DFT results

At the HSE06 level, chlorine at an interstitial site in zircon (ZrSiO₄) shows a closest chlorine–oxygen distance, charge state +4 of 1.49 Å, a closest chlorine–oxygen distance, charge state +3 of 1.56 Å, a closest chlorine–oxygen distance, charge state +1 of 1.81 Å, a closest chlorine–silicon distance, charge state -1 of 2.26 Å and a closest chlorine–silicon distance, charge state -2 of 2.18 Å.
According to r2SCAN+rVV10, the reaction Hf-O + HCl → Hf-Cl + H-O of one molecule with one Hf-O bond in a-HfAl₂O₅ (at one 3.89 Å bond picked for a low transition state and for a low product, with the attacked Hf bonded to 6 O, and the leaving O to 1 Al and 2 Hf at angles of 64°, 67° and 134° to the bond) (remark: this method missed its lab check on reaction energies; a learned potential made the glass; other bonds change too; the search is unsure in glasses with a metal; the molecule falls apart with no barrier; the attacked bond doesn't fully break; counted from a lower form of the glass) has a Gibbs free energy of reaction at 25 °C with each gas at 1 bar of -0.16 eV, a Gibbs free energy of reaction at 400 °C with each gas at 1 bar of 0.45 eV and a Gibbs free energy of reaction at 900 °C with each gas at 1 bar of 1.25 eV.
At the transition-state theory on RPBE//r2SCAN+rVV10 level, the etch step (*N)2(*NH)SiH + H2O(g) → (*N)2(*NH)Si(OH) + H2(g) (H2O replacing H) on β-Si3N4(0001) with 6.0 Si-H and 6.0 NH per nm² (1.50 nm² cell) (remark: r2SCAN+rVV10 missed its lab check on barriers) shows a decadic logarithm of the barrier-crossing frequency per vacant site in s⁻¹ from the gas at 1 Torr and 25 °C of -28.9, a decadic logarithm of the barrier-crossing frequency per vacant site in s⁻¹ from the gas at 1 Torr and 250 °C of -15.9 and a decadic logarithm of the barrier-crossing frequency per vacant site in s⁻¹ from the gas at 1 Torr and 600 °C of -8.9.
According to rev-vdW-DF2//r2SCAN+rVV10, the reaction Hf(TMEDA)* + 4 F* → Hf vacancy + HfF4(TMEDA)(g) (TMEDA = tetramethylethylenediamine) at a top Hf atom (originally bonded to 6 F) on amorphous HfOF₂ (cell area 1.39 nm²) (remark: not checked against measurements; one site of one small amorphous model) has a desorption energy of the volatile etch product of 2.27 eV.